BaUTe4 (space group C2/m) was studied in MACE-MPA-0 (machine-learned potential), where its formation energy from the elements equals -0.97 eV atom⁻¹.
V3Ru (space group Fm-3m) was studied in DFT (LDA) (remark: doubtful: it includes the strain energy of another functional's geometry), where its formation energy from the elements equals -0.26 eV atom⁻¹.
Within LAK, In3GaTe3Se (space group Cm) (remark: doubtful: it includes the strain energy of another functional's geometry) is found to have a formation energy from the elements of -0.44 eV atom⁻¹.
Within WC, Y8GaSe4S3 (space group R-3m) (remark: doubtful: it includes the strain energy of another functional's geometry) is found to have a formation energy from the elements of -1.85 eV atom⁻¹.
Within r²SCAN+D3(BJ)-ATM, diniobium trioxide (Nb2O3) (space group C2/c) (remark: doubtful: it includes the strain energy of another functional's geometry) is found to have a formation energy from the elements of -2.57 eV atom⁻¹.
Rb2Co2NiS4 (space group Fmmm) was studied in vdW-DF2 (remark: doubtful: it includes the strain energy of another functional's geometry), where its formation energy from the elements equals -0.80 eV atom⁻¹.
Within r²SCAN+SOC, BaSrIn (space group F-43m) (remark: doubtful: it includes the strain energy of another functional's geometry) is found to have a formation energy from the elements of -0.35 eV atom⁻¹.
Within PET-MAD-S 1.6+D3(BJ) (machine-learned potential), YGaSc4Al4N10 (space group C2) is found to have a formation energy from the elements of -1.67 eV atom⁻¹.
lutetium sesquitelluride (Lu2Te3) (space group R-3) was studied in DFT-PBEsol, where its formation energy from the elements equals -1.28 eV atom⁻¹.
Within WC, ordered Cd0.2Zn0.8O (space group I-4) (remark: doubtful: it includes the strain energy of another functional's geometry) is found to have a formation energy from the elements of -1.41 eV atom⁻¹.
τ-Co20Al3B6 was studied in DFT (LDA) (remark: doubtful: it includes the strain energy of another functional's geometry), where its formation energy from the elements equals -0.37 eV atom⁻¹.
Zr2Mo2SiGe (space group P21/m) was studied in DFT-HSE06 (remark: doubtful: it includes the strain energy of another functional's geometry), where its formation energy from the elements equals -0.75 eV atom⁻¹.